Calculated properties

Compound, Symmetry, Case, Method, Remark, Result
zinc blende Sn0.5Ge0.5, -, "Sn-site Al, doped with 12.5% aluminum", PBEsol, doubtful, density of states within about 0.4 eV of the Fermi energy 0.168 states/eV per atom
IrCu5Al6, Pmmm, "Fe substituting for Cu (next to 8 Al, 5 Cu and 1 Ir), 1 in 10", PBEsol, -, density of states within about 0.4 eV of the Fermi energy 0.298 states/eV per atom; spin polarization around the Fermi energy -3.30 %; net spin magnetisation per cell 0.304 Bohr magnetons; largest local magnetic moment (spin contribution) 0.299 Bohr magnetons